DFT results

| formula | case | theory | remark | result |
|---|---|---|---|---|
| a-In–Ga–Zn–O with cation ratio In:Ga:Zn = 3:1:2 | In atom (neighbours O at 2.06, 2.16, 2.16, 2.18 and 2.28 Å; nearest metal Ga at 3.16 Å; 2.3 Å from the defect) at an O vacancy (charge +2; the missing O was bonded to 2 In, 1 Ga and 1 Zn; nearest metals In at 2.1 Å, In at 2.3 Å, Ga at 2.4 Å, Zn at 2.9 Å and Ga at 3.3 Å) | LAK on r2SCAN geometries | such values missed their lab check, which had only other elements; a learned potential made the glass; includes a lasting rearrangement of the glass | quadrupole coupling C_Q of ¹¹⁵In 402 MHz; field-gradient asymmetry η 0.33 |
| amorphous InGaZnO4 (a-InGaZnO4) | In atom (bonded to 6 O; 3.44 Å from the defect) at an O vacancy holding one H (charge -1; as H on metal; the missing O was bonded to 2 Ga and 1 Zn; nearest metals Ga at 1.6 Å, Zn at 1.6 Å, Ga at 1.9 Å, Zn at 3.6 Å and Ga at 3.8 Å) | r²SCAN | such values missed their lab check, which had only other elements; a learned potential made the glass; metals trap two of the electrons, and in HSE06 such forms are almost never as stable as charge +1; includes a lasting rearrangement of the glass; the sign means little, as η is near 1 | quadrupole coupling C_Q of ¹¹⁵In -225 MHz; field-gradient asymmetry η 0.94 |
| a-In–Ga–Zn–O with cation ratio In:Ga:Zn = 2:2:1 | In atom (bonded to 5 O at 2.07 to 2.27 Å), defect-free, melt-quenched sample 6 | LAK on r2SCAN geometries | such values missed their lab check, which had only other elements; a learned potential made the glass | quadrupole coupling C_Q of ¹¹⁵In -163 MHz |
| a-In–Ga–Zn–O with cation ratio In:Ga:Zn = 10:1:1 | In atom (bonded to 6 O; 2.88 Å from the defect) at interstitial H (charge +1; as a hydroxyl; nearest metals In at 2.7 Å, In at 2.7 Å, In at 2.8 Å, In at 2.8 Å and In at 2.9 Å) | HSE06 on r2SCAN geometries | such values missed their lab check, which had only other elements; a learned potential made the glass | quadrupole coupling C_Q of ¹¹⁵In -297 MHz |
| a-In–Ga–Zn–O with cation ratio In:Ga:Zn = 4:2:3 | In atom (with a share of the trapped electrons; neighbours O at 2.13, 2.23, 2.26, 2.26 and 2.31 Å; nearest metal In at 2.75 Å; 2.09 Å from the defect) at an O vacancy holding one H (charge -1; as H on metal; the missing O was bonded to 3 In; nearest metals In at 1.4 Å, In at 2.1 Å, In at 2.3 Å, Zn at 2.9 Å and Zn at 3.3 Å) | r²SCAN | such values missed their lab check, which had only other elements; a learned potential made the glass; it may ionize in a larger cell; metals trap two of the electrons, and in HSE06 such forms are almost never as stable as charge +1 | quadrupole coupling C_Q of ¹¹⁵In 179 MHz; field-gradient asymmetry η 0.28 |
| amorphous In2O3 (a-In2O3) | In atom (bonded to 6 O; 3.74 Å from the defect) at an O vacancy holding two H (charge +2; as one H on metal and a hydroxyl; the missing O was bonded to 4 In; nearest metals In at 1.9 Å, In at 2.2 Å, In at 2.3 Å, In at 2.5 Å and In at 3.7 Å) | LAK on r2SCAN geometries | such values missed their lab check, which had only other elements; a learned potential made the glass | quadrupole coupling C_Q of ¹¹⁵In -133 MHz |